Computed values

According to r2SCAN, a Ga atom (bonded to 4 O; 3.21 Å from the defect) at an O vacancy (charge +2; the missing O was bonded to 2 In and 1 Ga; nearest metals In at 2.1 Å, In at 2.5 Å, Ga at 2.6 Å, Ga at 3.2 Å and Zn at 3.6 Å) in a-InGaZnO4 at a low density of 5.53 g/cm³ (remark: not checked against measurements; a learned potential made the glass; includes a lasting rearrangement of the glass; without the cell's charged background, about 0.2 eV higher per unit of positive charge; with the core hole its sign may differ) has an initial-state ΔBE(Ga 1s) vs. the Ga mean in the defect-free film of 0.18 eV and a defect-induced initial-state shift in the Ga 1s binding energy of the same atom of -0.03 eV. At the ωB97M-V/SMD//B3LYP-D4 level, the second transition state in the aqueous cleavage of the Si-N bond of Si(NH2)2-NH in the ring Si(NH2)2NH(SiH2NH) (a cluster model of silicon nitride) by H3PO4 (3 further explicit waters, etchant at 1 mol/L, associative path; at this point: 2 H transfers) shows a Wiberg bond index (WBI) for the Si-N bond to the departing group of 0.54, an IAO partial charge of the central Si of 1.71 e and a partial charge on the leaving nitrogen from intrinsic atomic orbital analysis of -1.12 e. According to r2SCAN+rVV10, polar orthorhombic (Pca2_1) Hf0.5Zr0.5O2, Ca on 3.12% of cation sites, compensating O vacancies on 1.56% of O sites, uncompensated O vacancies on 3.12% of O sites (zero pressure, one Zr16Hf15CaO61 SQS) has an effective coordination number of Ca of 6.0, an average bond distance of Ca to its bonded neighbors of 2.307 Å, an effective coordination number of Hf of 6.6, an average bond distance of Hf to its bonded neighbors of 2.125 Å, an effective coordination number of Zr of 6.4 and an average bond distance of Zr to its bonded neighbors of 2.146 Å. According to B3LYP-D4/C-PCM with no outer waters, the [Fe(CN)6]³⁻ trianion in the aqueous phase (octahedral, doublet, ligand bound by 6 C; ligand, in any protonation state: cyanide) (remark: a species' energy may be somewhat high, as it was relaxed in another filling of its open shell) has a highest vibrational wavenumber in the harmonic approximation of 2235 cm⁻¹. According to HSE06 on r2SCAN geometries, a Zn atom (bonded to 3 O and 1 H; to 4 O without the defect; 1.67 Å from the defect) at interstitial H (charge -1; as H on metal; nearest metals Zn at 1.6 Å, Zn at 1.7 Å, Ga at 3.1 Å, In at 3.3 Å and In at 3.3 Å) in amorphous In-Ga-Zn oxide (In:Ga:Zn = 3:1:2) (remark: such values missed their lab check; a learned potential made the glass; usually not the lowest form at this charge) has a QCC C_Q for Zn-67 of -17.8 MHz. According to r2SCAN on r2SCAN+rVV10 geometries, a surface Ti atom (bonded to H and 5 N; 0.1 Å below the adsorbate-free surface's top heavy atom; one of 4 alike) beside reacted trisilylamine (rearranged) on clean TiN(100) slab (coverage 0.86 × 10¹⁴ cm⁻²) (remark: other products may be lower) has a ground-state QTAIM charge of Ti of 1.81 e, a Bader charge of Ti with the core hole (hole charge included) of 1.43 e and an initial-state Ti 2p3/2 CLS range over like atoms (max − min) of 0.17 eV. At the transition-state theory on optB88-vdW//r2SCAN+rVV10 level, tetrakis(dimethylamido)hafnium adsorbed on a full inhibitor layer of butanal (bound by butanal → C4H7O* + ½ H2; 3.8 per nm²) on clean (0001) surface of ruthenium (surface cell area 1.57 nm²) (remark: not checked against measurements; with estimated vibrations) shows an Arrhenius E_a for molecular desorption at 250 °C of 0.83 eV, a lg(k_des/s⁻¹), molecular desorption, T = 150 °C of 9.2, a lg(k_des/s⁻¹), molecular desorption, T = 250 °C of 11.1 and a lg(k_des/s⁻¹), molecular desorption, T = 350 °C of 12.4. According to ωB97M-V//PBE0-D3(BJ), the gas-phase reaction BiHCl2 → BiCl2 + H (remark: not checked against measurements) has a ΔH_diss(298 K) of the bond of 220.0 kJ/mol, a G(products) − G(reactants) at 298 K and 1 bar of 187 kJ/mol, a G(products) − G(reactants) at 500 K and 1 bar of 164 kJ/mol and a G(products) − G(reactants) at 700 K and 1 bar of 141 kJ/mol. At the r2SCAN-D4//PBE0-D3(BJ) level, the gas-phase reaction Zn(OiPr)2 + HF → ZnF(OiPr) + iPrOH (remark: not checked against measurements) shows a ΔH_rxn at 298 K of -28.8 kJ/mol. At the r2SCAN+rVV10 level, cation–anion codoped Pca2₁ HfO2 (Ta on 6.25% of cation sites, N on 3.12% of anion sites) (fully relaxed, one Hf30Ta2O62N2 special quasirandom structure (SQS), single-domain, x_1 along the long axis and x_3 along P, with P referenced to fluorite) shows a frozen-ion piezoelectric stress coefficient e33 of 0.62 C m⁻², an internal-strain term of e33 of -1.98 C m⁻² and a clamped-ion C33 of 462 GPa. According to RPBE, interstitial nitrogen at the Σ3 (112)[1-10] symmetric tilt grain boundary in RuAl with the CsCl structure (solute coverage 1.15 atoms/nm²) (remark: not checked against measurements) has an E_seg (best site, relative to the matching site in bulk RuAl, negative if bound) of -0.96 eV. At the PBE0-D3(BJ) level, gaseous [CoI2]2 (remark: a ground state's spin is unsure) shows a min. d(Co-I) (central atom–ligand) of 2.432 Å, a d_max(Co-I), center to ligand of 2.600 Å, an IAO charge on the central Co of 0.98 e, an atoms-in-molecules (AIM) charge of the central Co atom of 0.88 e and a central atom–central atom distance of 3.343 Å. At the DD-RSH-CAM level, a chromium-for-beryllium substitution (Cr_Be) in alpha-BeO (remark: this charge state isn't settled) shows a closest chromium–oxygen distance, charge state +4 of 1.64 Å, a Δr(Cr) from the lattice site, q = +4 of 0.09 Å, a closest chromium–oxygen distance, charge state +2 of 1.74 Å, a Δr(Cr) from the lattice site, q = +2 of 0.18 Å, a closest chromium–oxygen distance, charge state +1 of 1.83 Å and a Δr(Cr) from the lattice site, q = +1 of 0.27 Å. According to DD-RSH-CAM, a selenium-for-silicon substitution (Se_Si) in FeSi-type RuSi [P213] (remark: a further charge may be stable; this method missed its lab check) has a lower limit of the stable charge states of 0.00 e. According to r2SCAN ΔSCF on r2SCAN+rVV10 geometries, a surface N atom (bonded to 2 Si, and to In of the adsorbate; 1.4 Å below the adsorbate-free surface's top heavy atom) beside the adsorbed product of the step N-H* + InMe3 → N-InMe2* + CH4 on β-Si3N4(0001) (6.0 NH2/nm², 6.0 NH/nm²) (coverage 0.67 × 10¹⁴ cm⁻²) (remark: its lab check passed, but had no case like this; the product may have lower forms) has an E_B(N 1s) (adsorbate-free surface E_vac = 0, calibrated to one experimental line) of 399.66 eV, a N 1s binding energy shift relative to the substrate peak of -0.76 eV, an initial-state contribution to the N 1s core-level shift relative to the substrate peak of -0.54 eV and a final-state relaxation term in BE(N 1s) − BE(substrate N 1s) of -0.22 eV. At the HSE06 (partly with r2SCAN force constants) + T-matrix and Boltzmann transport level, a chromium-for-gallium substitution (Cr_Ga) in GaN (orientation-averaged, defect charge +1, spin moment 2 μ_B, neglecting scattering by free electrons and holes) (remark: the same calculation in r2SCAN missed its lab check on dopants that give free carriers; the defect's scattering is probably a little low; leaves out scattering by the defect's spin or reorientation; the change in the bonds probably reaches beyond the atoms calculated; from a small supercell, whose images affect the defect strongly) shows a number density of defects degrading the 300 K lattice thermal conductivity by 10% of 3.7e+19 cm⁻³ and a number density of defects degrading the 300 K lattice thermal conductivity by 50% of 7.9e+20 cm⁻³. According to r2SCAN+rVV10, the band of the antisymmetric C-H stretch of CH3 bonded to C (6 modes per cell) at the reacting site after the step O-H* + Hf(NEtMe)4 → O-Hf(NEtMe)3* + HNEtMe on α-cristobalite SiO2(101) slab bearing 4.9 single silanols (≡Si-OH) per square nanometer of surface (1.6 nm² surface cell) (remark: the product may have lower forms) has an average length of the stretching bonds of 1.094 Å and a Cartesian spring constant between the bonded atoms along the internuclear axis of 29.7 eV/Å². At the r2SCAN+rVV10 level, polar orthorhombic (Pca21) HfO2 ((101) film at +1% biaxial strain, single domain, axis 1 the long one and 3 along the polarization as counted from fluorite) (remark: not checked against measurements) shows a C44 of 95 GPa, a C55 of 93 GPa and a C66 of 135 GPa. At the RPBE//rev-vdW-DF2 level, Al(CH3)I adsorbed on the Mo(111) surface (remark: the same calculation in rev-vdW-DF2 missed its lab check; some starts fell apart, so it may be short-lived) shows a reaction energy to form it from solid aluminum and gaseous CH4, HI and H2 of -2.37 eV. According to HSE06, interstitial C in trigonal Te [P3121] (remark: a lower state may be missing; a charge may not be stable; this method missed its lab check) has an upper limit of the stable charge-state range of 2 e and a lower limit of the stable charge states of -2 e. According to r2SCAN, a freestanding 0.92 nm (111) film of CoSi2 [Fm-3m] (slab of 9 atomic planes cleaved to leave Si 0.77 Å above the underlying Co plane on each face, conduction along [1-21] at 300 K) (remark: not checked against measurements) has a ballistic conductance per unit width at E − E_F = -0.2 eV of 12.7 G₀/nm, a ballistic conductance per unit width at E − E_F = -0.1 eV of 12.7 G₀/nm, a ballistic conductance per unit width at E − E_F = +0.1 eV of 9.95 G₀/nm and a ballistic conductance per unit width at E − E_F = +0.2 eV of 8.07 G₀/nm. According to HSE06 on r2SCAN+rVV10 geometries, nitrogen-doped 2H-MoSe2 (P63/mmc) at a doping concentration of 2.0×10²¹ cm⁻³ (6.25% of Se sites) (layered bulk, neutral dopants in a periodic supercell, undoped r2SCAN+rVV10 lattice parameters, without SOC) (remark: not checked against measurements; its carriers are neither clearly free nor bound; the valence band edge is ill-defined) has a doping-induced shift of the lowest VBM-derived level of -0.385 eV, a spectral weight of the lowest sublevel of the split valence band edge of 58 %, an energy shift upon doping of the second-lowest component of the split valence band maximum of 1.396 eV and a spectral weight of the second-lowest VBM-derived level of 30 %. At the ωB97M-V//ωB97X-D3(BJ) level, gaseous C3H3N2 (SMILES C1=CN=C[N]1) (remark: not checked against measurements) shows an adiabatic ionisation energy of 9.53 eV. According to B2GP-PLYP-D3(BJ)//ωB97X-D3(BJ), the gas-phase dissociation TaCl3(NMe2) → TaCl3 + NMe2 (remark: not checked against measurements; a ground state's spin is unsure) has a bond strength (BDE, 0 K) of 3.95 eV.